Computed values

rev-vdW-DF2 run on Ni(CH2CHCH2)Cp adsorbed on Ni/Si-terminated NiSi(111) precovered with 2.6 H per nm², periodic surface cell of 1.16 square nanometres finished: shortest bond from adsorbate Ni to surface Si = 2.31 Å, shortest bond from adsorbate C to surface Si = 1.93 Å, longest Ni-C bond length within the adsorbate = 2.23 Å, longest C-C bond length within the adsorbate = 1.50 Å